Calculated properties

hydrogenated amorphous silicon carbonitride (SiCN:H) with 39% H (modelled as Si36N22C28H54), reaction Si-N + HCl → Si-Cl + H-N of one molecule with one Si-N bond, at one 1.77 Å bond picked as typical, with the attacked Si bonded to 3 N and 1 C, and the leaving N to 3 Si at angles of 118° and 122° to the bond; r2SCAN on r2SCAN+rVV10 geometries (remark: not checked against measurements; the glass is a bond-switching model; the molecule is no longer intact at the start); initial-state energy (molecule next to the bond) referenced to the free gas and the bare glass: -0.25 eV
Si27C18O45H54 model of porous organosilicate glass (SiCOH) with two methyls for every three silicon atoms, reaction Si-O + HF → Si-F + H-O of one molecule with one Si-O bond, single site chosen for a low-energy transition state: bond length 1.64 Å, Si under attack with 3 O and 1 C neighbors, departing O with 2 Si neighbors and a bond angle of 128°; rev-vdW-DF2 on r2SCAN+rVV10 geometries (remark: not checked against measurements; the glass is a bond-switching model); initial-state energy (molecule next to the bond) referenced to the free gas and the bare glass: -0.26 eV
hydrogenated amorphous silicon carbide (SiC:H) with 42% H (modelled as Si40C44H60), reaction Si-Si + HCl → Si-Cl + H-Si of one molecule with one Si-Si bond, at one 2.28 Å bond picked for a low transition state, with the attacked Si bonded to 2 C and 2 Si, and the leaving Si to 3 C and 1 Si at angles of 103°, 112° and 117° to the bond; r2SCAN+rVV10 (remark: not checked against measurements; the glass is a bond-switching model); initial-state energy (molecule next to the bond) referenced to the free gas and the bare glass: 0.19 eV